DFT results

Q: What does ωB97M-V//r²SCAN+rVV10 give for the reaction Ga(PMe3)* + 3 F* → Ga vacancy + GaF3(PMe3)(g) at a top Ga atom (originally bonded to 5 F) on fivefold site of GaF3(01-12) (2.01 nm² cell) (remark: not checked against measurements)?
A: The desorption energy of the etch product is 5.38 eV.

Task: estimate the rev-vdW-DF2//r²SCAN+rVV10 result for the reaction O-AlMeCl* + H2O → O-AlCl(OH)* + CH4 (co-reactant's ligand exchange; following O-H* + AlMe2Cl → O-AlMeCl* + CH4; the grafted Al is bonded to one O and one OH of the surface) on OH-covered a-InGaZnO4 with 6.9 OH nm⁻² (1.16 nm² cell) (remark: not checked against measurements; one patch of a glass that a learned potential made).
Answer: adsorption energy before reaction (negative if bound) -0.78 eV

Q: What does r²SCAN ΔSCF on r²SCAN+rVV10 geometries give for a C atom (in a molecule with no bond to the surface; bonded to 2 H, N and C; one of 4 alike) of intact adsorbed SiH2(NEt2)2 on am-SiO2 with a surface OH concentration of 4.1 per nm² (coverage 0.69 per nm²) (remark: not checked against measurements; one small patch, and a learned potential made the glass; the surface is metastable, as it has a lower form)?
A: The core-level C 1s binding-energy shift (relative to C bonded to 2 H, N and C in gaseous SiH2(NEt2)2) is -0.17 eV, the initial-state part of the C 1s shift (relative to C bonded to 2 H, N and C in gaseous SiH2(NEt2)2) is 0.54 eV and the final-state (screening) part of the C 1s shift (relative to C bonded to 2 H, N and C in gaseous SiH2(NEt2)2) is -0.71 eV.

Q: What does harmonic transition-state theory on RPBE//rev-vdW-DF2 give for the reaction CO* → C* + O* on Al/Ir-terminated IrAl(110)?
A: The log10 of the forward rate constant in s⁻¹ (200 °C) is -21.2, the log10 of the forward rate constant in s⁻¹ (300 °C) is -15.4, the log10 of the forward rate constant in s⁻¹ (400 °C) is -11.3, the log10 of the backward rate constant in s⁻¹ (300 °C, per site at unit coverages) is 3.6 and the log10 of the reaction probability per collision from the gas (300 °C) is -15.6.

Task: estimate the r²SCAN+rVV10 result for a single F adatom on Mo(110) (remark: not checked against measurements).
Answer: adsorption energy from the free atom (negative if bound) -5.144 eV

Q: What does r²SCAN+rVV10 give for a full inhibitor layer of imidazole (bound by imidazole → C3H3N2* + ½ H2) on clean (111) surface of copper (1.48 nm² cell, 6.1 molecules per nm²)?
A: The diameter of the widest opening once the most weakly held molecule is removed is 2.4 Å, the fraction of the surface covered by the molecules' van der Waals spheres is 0.98, the diameter of the widest opening is 0.5 Å and the mean height of the molecules' top atoms above the surface is 4.9 Å.

Task: estimate the transition-state theory on rev-vdW-DF2//r²SCAN+rVV10 (no better than guessing on published processes) result for the initial uptake of bis(2,4-dimethylpentadienyl)ruthenium after the inhibitor (dimethylamino)trimethylsilane (100 Pa; a full layer wherever it stays) on clean Ru(0001) vs. SiOCH modelled as methylated a-SiO2 with 2.8 Si-CH3/nm² and 1.4 OH/nm² (precursor at 10 Pa) (remark: this method missed its lab check on sticking probabilities; first steps on ideal surfaces, not a film's selectivity; one patch of a glass that a learned potential made; the slab may have a lower form; this approach missed its lab check on selectivity; uptake on Ru(0001) may be too high).
Answer: log10 of the uptake rate on Ru(0001) over that on SiOCH (150 °C) 2.3, log10 of the uptake rate on Ru(0001) over that on SiOCH (250 °C) 1.5 and log10 of the uptake rate on Ru(0001) over that on SiOCH (350 °C) 1.0

Q: What does DD-r²SCAN give for W on Hf's site in HfZrO4 (Pc) (net spin 3 μB at charge -1 and 2 μB at charge -2) (remark: one charge is never the lowest (negative U); from an extrapolated curve; such barriers missed their lab check, and real ones can be far lower)?
A: The classical capture barrier from the configuration-coordinate curves (electron capture at charge -1) is 0.02 eV and the Marcus capture barrier (electron capture at charge -1) is 0.03 eV.

Q: What does HSE06 on r²SCAN geometries give for InAs (F-43m) at a substitutional Mg doping level of 5.6×10²⁰ cm⁻³ (In-site dopant fraction x = 3.12%) (periodic array of neutral dopants, at the undoped r2SCAN+rVV10 lattice, no spin-orbit coupling) (remark: not checked against measurements)?
A: The Fermi level below the valence band edge (undoped host with as many holes in rigid bands) is 0.190 eV and the density of states at the Fermi level (undoped host with as many holes in rigid bands) is 4.5e+21 per eV per cm³.

Q: What does ωB97M-V/SMD//B3LYP-D4 with 12 explicit outer waters and a learned potential's vibrations give for the aqueous conversion of [In(C2H3N3)(H2O)5]³⁺ (octahedral, singlet, ligand bound by 1 ring N, protonated at ring N) to [In(C2H3N3)(H2O)6]³⁺ (pentagonal bipyramidal, singlet, ligand bound by 1 ring N, protonated at ring N) (balanced by liquid water; ligand, in any protonation state: 1,2,4-triazole) (remark: not checked against measurements; unsure by about 10 kJ/mol; a structure keeps a stray imaginary mode)?
A: The standard Gibbs energy change at 25 °C is 8.0 kJ/mol.

Q: What does B3LYP-D4/C-PCM with 12 explicit outer waters give for the aqueous [Cu(CN)4]³⁻ ion (tetrahedral, singlet, ligand bound by 4 C; ligand, in any protonation state: cyanide)?
A: The mean bond length from Cu to the ligand's C is 2.016 Å, the number of hydrogen bonds donated to the outer waters is 0.00 and the number of hydrogen bonds accepted from the outer waters is 8.

Task: estimate the PBE0-D3(BJ) result for the gas-phase reaction TeH(SiH3) → TeH + SiH3.
Answer: Te-Si distance to the leaving ligand in the reactant 2.495 Å, total Wiberg-Mayer bond order to the leaving ligand 1.04, relaxed force constant of the bond that breaks 167 N/m, Bader charge on the leaving ligand in the reactant 0.45 e and electronic dissociation energy to unrelaxed fragments 292 kJ/mol

Task: estimate the DD-RSH-CAM result for Ru in an interstitial position in C (Fd-3m).
Answer: distance from the Ru atom to its nearest neighbour, C (charge +2) 1.77 Å, distance from the Ru atom to its nearest neighbour, C (charge +1) 1.75 Å, distance from the Ru atom to its nearest neighbour, C (charge 0) 1.79 Å and distance from the Ru atom to its nearest neighbour, C (charge -1) 1.78 Å

Q: What does HSE06-D3(BJ)//r²SCAN+rVV10 give for the reaction Si2H6(g) → Si2H5* + H* (dissociative adsorption; Si2H5 goes to the Si atom and H to the As atom) at the two atoms of one dimer (bare Si and bare As) on bare silicon (001) wafer surface, 2×1 reconstructed (2.36 nm² cell) (remark: not checked against measurements; its electronic state is in doubt)?
A: The adsorption energy before reaction (negative if bound) is -0.85 eV and the reaction energy (from the separated reactants to the product) is -1.42 eV.

Q: What does GGA-PBEsol give for 1L-Ga2Se3 (α-In2Se3 type) (at -4% biaxial strain, relaxed from a polar start, fourfold metal below and sixfold above) (remark: not checked against measurements)?
A: The lattice constant is 3.620 Å, the thickness between its outer atomic planes is 6.45 Å, the height of the middle anion above the metals' mean is 0.358 Å, the out-of-plane 2D polarization (positive upward) is -11.02 pC/m, the electrostatic potential step (vacuum above minus below) is -1.245 V and the mean in-plane 2D stress (positive if tensile) is -6.08 N/m.

Task: estimate the r²SCAN+rVV10 result for a 3-atom Co cluster on monolayer WSe2 (lowest form found, unreacted with the surface) (remark: this method missed its lab check; rests on an intact structure that is metastable against reacting with the surface; the reference is hcp Co, though this method puts fcc lower).
Answer: energy per atom relative to the bulk metal 2.59 eV